DFT results

C15 LaCo2 [Fd-3m]
functional: MACE-MPA-0 (machine-learned potential)
mean atomic volume: 16.4 Å^3/atom

orthorhombic Nb6WMo5 [Immm], (001) face, 6.8-Å-thick slab
functional: DFT (LDA)
work function φ: 4.41 eV